Simulation summary

formula  symmetry  theory  result
Tl2MgMnF6  Fm-3m  r2SCAN+U  electron density of states mass 0.50 m_e; effective density of conduction states at 300 K 8.9e+18 per cm³; distance to the next conduction band of its spin 0.17 eV; hole mass 8.8 m_e; hole density of states mass 9.0 m_e; effective density of valence states at 300 K 6.8e+20 per cm³
Sc2SiO5  I41/amd  r²SCAN  electron density of states mass 0.81 m_e; effective density of conduction states at 300 K 1.8e+19 per cm³; distance to the next conduction band 1.22 eV; hole mass 2.1 m_e; hole density of states mass 3.7 m_e; effective density of valence states at 300 K 1.8e+20 per cm³
AlBaLiAs2  #12  r²SCAN  electron density of states mass 0.83 m_e; effective density of conduction states at 300 K 1.9e+19 per cm³; distance to the next conduction band 0.76 eV; hole mass 0.53 m_e; hole density of states mass 1.4 m_e; effective density of valence states at 300 K 4.2e+19 per cm³
KNiTiS3  P21/m  r²SCAN  electron density of states mass 3.7 m_e; effective density of conduction states at 300 K 1.8e+20 per cm³; distance to the next conduction band of its spin 0.05 eV; hole mass 1.4 m_e; hole density of states mass 3.4 m_e; effective density of valence states at 300 K 1.6e+20 per cm³
ScTlLi2Cl6  #148  r2SCAN+rVV10  electron density of states mass 6.2 m_e; effective density of conduction states at 300 K 3.9e+20 per cm³; distance to the next conduction band 0.03 eV; hole mass 1.4 m_e; hole density of states mass 1.6 m_e; effective density of valence states at 300 K 4.9e+19 per cm³
BiGaV2S6  P21/m  r2SCAN+rVV10  electron density of states mass 7.4 m_e; effective density of conduction states at 300 K 5.1e+20 per cm³; distance to the next conduction band of its spin 0.00 eV; hole mass 1.9 m_e; hole density of states mass 1.9 m_e; effective density of valence states at 300 K 6.6e+19 per cm³
Ba2SbO2SBr  P21/m  r2SCAN+rVV10  electron density of states mass 1.4 m_e; effective density of conduction states at 300 K 4.4e+19 per cm³; distance to the next conduction band 0.79 eV; hole mass 2.5 m_e; hole density of states mass 4.9 m_e; effective density of valence states at 300 K 2.7e+20 per cm³
CdI2-type MnI2  -  r2SCAN+U+rVV10  electron density of states mass 4.0 m_e; effective density of conduction states at 300 K 2e+20 per cm³; distance to the next conduction band of its spin 0.49 eV; hole mass 1.9 m_e; hole density of states mass 4.5 m_e; effective density of valence states at 300 K 2.4e+20 per cm³
HgCeLi2Se4  #10  r²SCAN  electron density of states mass 40 m_e; effective density of conduction states at 300 K 6.3e+21 per cm³; distance to the next conduction band 0.00 eV; hole mass 0.73 m_e; hole density of states mass 1.5 m_e; effective density of valence states at 300 K 4.7e+19 per cm³
SnPb2Cl6  #136  r2SCAN+rVV10  electron density of states mass 1.1 m_e; effective density of conduction states at 300 K 2.9e+19 per cm³; distance to the next conduction band 0.00 eV; hole mass 2.0 m_e; hole density of states mass 2.3 m_e; effective density of valence states at 300 K 8.6e+19 per cm³
Na2Y(CO3)F3  Pbca  r²SCAN  electron density of states mass 0.74 m_e; effective density of conduction states at 300 K 1.6e+19 per cm³; distance to the next conduction band 0.29 eV; hole mass 37 m_e; hole density of states mass 16 m_e; effective density of valence states at 300 K 1.5e+21 per cm³
Au3BaCsH6  #146  r²SCAN  electron density of states mass 0.57 m_e; effective density of conduction states at 300 K 1.1e+19 per cm³; distance to the next conduction band 0.66 eV; hole mass 5.0 m_e; hole density of states mass 8.8 m_e; effective density of valence states at 300 K 6.6e+20 per cm³